Simulation summary

| Crystal | Space group | System | Theory | Remark | Result |
|---|---|---|---|---|---|
| 4H-silicon carbide | - | nearest-neighbor V(Si)–Sc(Si) pair, Si_k–Si_k site pair, M(q = 0) = 1 μ_B, M(q = -1) = 2 μ_B | DFT-HSE06 | the same atoms are lower as another defect; the spin is unsure; may be a broken-symmetry spin state; such barriers missed their lab check, and real ones can be far lower | electron capture barrier from Marcus theory (initial charge state 0) 1.53 eV; Marcus barrier for hole capture in charge state -1 0.36 eV |
| beta-gallia | C2/m | nearest-neighbor V(O)–Al(Ga) pair, with the O site 3-coordinated by Ga (⟨d⟩ = 1.91 Å) and the Ga site 6-coordinated by O (⟨d⟩ = 2.00 Å), net spin moment 0 μ_B at q = +2, 1 μ_B at q = +1, q = +2 metastable | DFT-r2SCAN | one charge is never the lowest (negative U); the pair isn't bound at some charges; one vibration describes it poorly; the host also self-traps holes; from an extrapolated curve; such barriers missed their lab check, and real ones can be far lower | Marcus barrier for hole capture in charge state +1 0.01 eV |
| diamond cubic silicon | Fd-3m | nearest-neighbor F(i)–Ge(Si) pair, total spin moment of 1 μB in the 0 charge state and 0 μB in the -1 charge state, with a metastable structure in the -1 charge state | DFT-r2SCAN | one charge is never the lowest (negative U); it has rearranged away from the named sites; the pair isn't bound at some charges; one charge would lose its carrier to a band; from an extrapolated curve; such barriers missed their lab check, and real ones can be far lower | electron capture barrier from Marcus theory (initial charge state 0) 0.13 eV; Marcus barrier for hole capture in charge state -1 1.68 eV |
| alpha-quartz silicon dioxide | - | nearest-neighbor V(O)–C(Si) pair, total spin moment of 0 μB in the -2 charge state and 1 μB in the -3 charge state, with a metastable structure in the -2 charge state | HISS | it has rearranged away from the named sites; an unsure charge correction; other motions may carry the capture; one vibration describes it poorly; from an extrapolated curve; such barriers missed their lab check, and real ones can be far lower | Marcus barrier for hole capture in charge state -3 1.48 eV |
| anatase titania | I41/amd | point defect Fe(Ti), net magnetization 4 μB (q = +2), 3 μB (q = +1) | DD-r2SCAN | the same atoms are lower as another defect; the spin is unsure; the carrier changes its orbital on the way; the host also self-traps holes; such barriers missed their lab check, and real ones can be far lower | Marcus barrier for hole capture in charge state +1 0.01 eV |
| zincblende indium(III) phosphide | - | point defect Pt(In), net magnetization 3 μB (q = 0), 2 μB (q = -1) | DFT-r2SCAN | the spin is unsure; such barriers missed their lab check, and real ones can be far lower | electron capture barrier from Marcus theory (initial charge state 0) 0.08 eV; Marcus barrier for hole capture in charge state -1 0.36 eV |
| zinc-blende SiGe | F-43m | interstitial B, an ordered alloy, net spin 0 μB at charge +1 and 1 μB at charge 0, in a metastable form at charge 0 | DFT-r2SCAN | one charge is never the lowest (negative U); from an extrapolated curve; such barriers missed their lab check, and real ones can be far lower | electron capture barrier from Marcus theory (initial charge state +1) 0.03 eV; Marcus barrier for hole capture in charge state 0 0.71 eV |
| cubic indium sesquioxide | - | point defect Te(O), total spin moment of 0 μB in the +6 charge state and 1 μB in the +5 charge state, with a metastable structure in the +6 charge state | DFT-HSE06 | it has rearranged away from the named sites; a lower state was found; one charge is never the lowest (negative U); an unsure charge correction; one vibration describes it poorly; the host also self-traps holes; from an extrapolated curve; such barriers missed their lab check, and real ones can be far lower | Marcus barrier for hole capture in charge state +5 0.02 eV |
| rutile stannic oxide | P42/mnm | point defect Cd(Sn), net magnetization 2 μB (q = 0), 1 μB (q = -1) | DD-r2SCAN | such barriers missed their lab check, and real ones can be far lower | electron capture barrier from Marcus theory (initial charge state 0) 1.57 eV; classical h⁺ capture barrier (CCD curve crossing, q_initial = -1) 0.27 eV; Marcus barrier for hole capture in charge state -1 0.23 eV |
| HZO (HfZrO4) | Pc | nearest-neighbor H(i)–V(O) pair, O position, neighbour shell 1 Hf + 2 Zr averaging 2.11 Å, spin moment 0 μB at q = -1, 1 μB at q = -2, metastable at q = -1 | DFT-r2SCAN | from an extrapolated curve; such barriers missed their lab check, and real ones can be far lower | electron capture barrier from Marcus theory (initial charge state -1) 0.11 eV |
| monoclinic zirconium oxide | - | point defect Zn(Zr), net magnetization 2 μB (q = +2), 1 μB (q = +1) | HISS | the same atoms are lower as another defect; one charge is never the lowest (negative U); such barriers missed their lab check, and real ones can be far lower | electron capture barrier from Marcus theory (initial charge state +2) 1.85 eV |
| zincblende cadmium telluride | - | point defect Pd(Cd), net magnetization 2 μB (q = 0), 1 μB (q = -1) | DD-r2SCAN | the carrier changes its orbital on the way; such barriers missed their lab check, and real ones can be far lower | electron capture barrier from Marcus theory (initial charge state 0) 0.58 eV; Marcus barrier for hole capture in charge state -1 0.65 eV |
| C | Fd-3m | Nb on C's site, net spin 0 μB at charge +1 and 1 μB at charge 0 | DD-r2SCAN | other motions may carry the capture; such barriers missed their lab check, and real ones can be far lower | electron capture barrier from Marcus theory (initial charge state +1) 2.09 eV; Marcus barrier for hole capture in charge state 0 1.29 eV |
| zinc-blende GaAs | F-43m | interstitial Ru, net spin 0 μB at charge +2 and 1 μB at charge +1 | DD-r2SCAN | the carrier changes its orbital on the way; such barriers missed their lab check, and real ones can be far lower | electron capture barrier from Marcus theory (initial charge state +2) 1.26 eV; classical h⁺ capture barrier (CCD curve crossing, q_initial = +1) 0.00 eV; Marcus barrier for hole capture in charge state +1 0.00 eV |
| w-aluminum nitride | - | nearest-neighbor H(i)–Ti(Al) pair, total spin moment of 0 μB in the +2 charge state and 1 μB in the +1 charge state, with a metastable structure in the +2 charge state | DFT-r2SCAN | one charge is never the lowest (negative U); the pair isn't bound at some charges; such barriers missed their lab check, and real ones can be far lower | electron capture barrier from Marcus theory (initial charge state +2) 1.01 eV; classical h⁺ capture barrier (CCD curve crossing, q_initial = +1) 0.66 eV; Marcus barrier for hole capture in charge state +1 0.57 eV |
| monoclinic hafnium dioxide | P21/c | nearest-neighbor V(O)–C(O) pair, O sites with 3 Hf ligands, mean bond length 2.08 Å, and 3 Hf ligands, mean bond length 2.08 Å, net spin moment 1 μB when the charge is +3 and 0 μB when it is +2, metastable geometry at charge +2 | HISS | it has rearranged away from the named sites; one charge is never the lowest (negative U); the host also self-traps holes; such barriers missed their lab check, and real ones can be far lower | Marcus barrier for hole capture in charge state +2 1.07 eV |
| wurtzite zinc(II) oxide | P63mc | nearest-neighbor V(O)–Mg(Zn) pair, net magnetization 1 μB (q = +1), 0 μB (q = 0) | DFT-r2SCAN | one charge is never the lowest (negative U); the pair isn't bound at some charges; from an extrapolated curve; such barriers missed their lab check, and real ones can be far lower | electron capture barrier from Marcus theory (initial charge state +1) 0.01 eV; classical h⁺ capture barrier (CCD curve crossing, q_initial = 0) 0.04 eV; Marcus barrier for hole capture in charge state 0 0.04 eV |
| hexagonal lanthanum(III) oxide | - | point defect Bi(La), total spin moment of 0 μB in the 0 charge state and 1 μB in the -1 charge state, with a metastable structure in the 0 charge state | DD-r2SCAN | one charge is never the lowest (negative U); the host also self-traps holes; from an extrapolated curve; such barriers missed their lab check, and real ones can be far lower | Marcus barrier for hole capture in charge state -1 1.32 eV |